According to SevenNet-0 (machine-learned potential), the rhombohedral Rh₂Co₃(101̄1) surface (space group R3̄m) (slab thickness = 4.5 Å) has a surface energy of 2.03 J/m².

At the LDA (VWN) level, Sc6As3Sb2Bi (space group C2/m) shows a density of states within about 0.4 eV of the Fermi level of 0.242 states/eV per atom.

According to HSEsol, the tetragonal BaSn₂Ge₂(100) surface (space group I4/mmm) (slab thickness = 7.4 Å) has a calculated band gap of 0.00 eV.

According to r2SCAN+D3(BJ), a two-dimensional structure of rhombohedral Na₂PdCl₆ (space group R3̄) (1 monolayer) has an energy of formation of -1.24 eV per atom.

At the r2SCAN level, a Co atom occupying a Mn lattice site in tetragonal La₂MnPt₄Si₃ (space group P4̄m2) (1 of 4 replaced) (remark: not the ground state) shows a substitution energy of 0.40 eV.

At the v2-sregTM level, the tetragonal VIr₂(001) surface (space group I4₁/amd) (slab thickness = 17.3 Å) shows a density of states within about 0.2 eV of the Fermi level of 0.886 states/eV per atom, a spin polarisation near the Fermi level of 22.13 % and a largest spin moment on one atom of 0.597 μB.

At the HSE12s level, the orthorhombic CoPS(100) surface (space group Pca2₁) (slab thickness = 10.7 Å) shows an electron affinity of 4.48 eV.

At the PET-OMat-S (machine-learned potential) level, a Ga atom occupying a Sn lattice site (site 2 of 3) in orthorhombic Sn₃Ge₄Si₃ (space group Imm2) (1 of 9 replaced) shows a substitution energy of -0.13 eV.